Simulation summary

[DFT-HSE06] In1 O4 Ru1, slab model of the (001) surface, ≈8-Å-thick layer, indices in the ordered crystal's lattice basis (remark: not the ground state): maximum site-projected spin moment = 1.726 Bohr magnetons
[DFT (LDA)] In1 Sb1 Sn1 (R3m), (11-20)-oriented surface, thickness t = 6.3 Å: density of states N(E) averaged over approximately E_F ± 0.2 eV = 0.189 states/eV per atom